DFT (PBEsol) predicts that trigonal InAlP2 in P3m1 has a mean atomic volume of 22.8 Å³ per atom.